Computed values

crystal; system; functional; remark; result
CH2/Rh(111) with 1.9 acac nm⁻² preadsorbed; 1.57 nm² cell, acac: acetylacetonate; RPBE//rev-vdW-DF2; the same calculation in rev-vdW-DF2 missed its lab check on clean surfaces; ΔE_form (ref. CH4(g) and H2(g)) 1.55 eV
OH* on Ir(111) with C5H5 preadsorbed at 1.9 nm⁻²; 1.61 nm² cell; RPBE//rev-vdW-DF2; "the same calculation in rev-vdW-DF2 missed its lab check on clean surfaces; the layer has a lower arrangement that the search missed"; ΔE_form (ref. H2O(g) and H2(g)) 0.60 eV